Simulation summary

compound	case	functional	remark	energy of the activated complex (ref. charge-neutral passivated site alone and free HF) [eV]
N3≡Ga• dangling bond near the SiO2/GaN polar-face interfaces	0.7 Å into the GaN from interface 1, the Ga face, (0001), of GaN against SiO2, total charge 0, reaction: among the atoms of Ga-H + HF, a step that breaks Ga-H and F-H and forms Ga-F, Ga-H and H-H	HISS	one path at one site in one model; a more direct path may be much lower; an end point may not be fully relaxed; r2SCAN's zero-point terms may not suit the hybrids; not checked against measurements	-0.39